Computed values

Task: estimate the hybrid DFT (HSE06) result for an O atom (bonded to 2 Al at 1.77 to 1.79 Å and 1 In at 2.01 Å; bonded to the added In; 0.7 Å into the amorphous Al2O3 from the interface) at In on Al's site (charge 0; 1.4 Å into the amorphous Al2O3 from the interface) in a stack of a-Al2O3/a-InGaZnO4 stack (remark: one small model of the interface; includes a wider rearrangement of the stack; atoms move off their sites).
Answer: intrinsic-atomic-orbital (IAO) charge of O (ground state) -0.88 e